{"formula": "SSe3TaW", "sg": "P-3m1", "case": "neutral Cu interstitial defect, 36-atom supercell", "xc": "MS-PBEl", "density of states within about 0.4 eV of the Fermi level [states/eV per atom]": 0.369}
{"formula": "Pd2Se3", "sg": "R-3c", "case": "neutral Pd vacancy, in the selenium-rich limit, using a cell of 30 atoms", "xc": "DFT (PBEsol)", "formation energy [eV]": 0.55}
{"formula": "MoNbW", "sg": "I4mm", "xc": "r²SCAN+SOC", "calculated band gap [eV]": 0.00}
{"formula": "Ga2InY5", "sg": "Fmmm", "case": "substitutional Tl on the In site, 1 out of 4", "xc": "r²SCAN+SOC", "density of states within about 0.4 eV of the Fermi level [states/eV per atom]": 0.827}